Computed values

| formula | symmetry | method | magnetic moment [Bohr magnetons per atom] |
|---|---|---|---|
| tantalum manganese silicide Ta4MnSi3 | I4/mcm, #140 | r2SCAN | 0.0 |
| Ac2ScVO6 | P21/c | r²SCAN+U | 0.0 |
| yttrium chromium cobalt carbide Y2Cr4Co3C3 | C2/c, #15 | r2SCAN | 0.9 |
| NbCoRh intermetallic | Ima2, #46 | r2SCAN | 0.0 |